Computed values

Ag2ZnSiO4(1 0 -1) [No. 7], top layer O, then 2 O, from the bulk band edges
functional: HSE06
electron affinity: 4.98 eV

Yb2O2(CN2) [No. 164], (01-11) surface, top layer O, then N, from the bulk band edges
functional: r2SCAN
electron affinity: 5.22 eV